Calculated properties

Formula; Space group; System; Functional; Remark; Result
Pd3AgCu2; P-3m1; sheared by +3.6% between the [11-20] and [0001] axes; EAM (force field); -; "total energy per atom referenced to zero strain 2.048 meV per atom; shearing stress 1.271 GPa"
In3Zn; Pm-3m; -; r2SCAN+D3(BJ)-ATM; doubtful; "density of states within about 0.2 eV of the Fermi energy 0.367 states/eV per atom; average v_F 15.85 10⁵ m/s"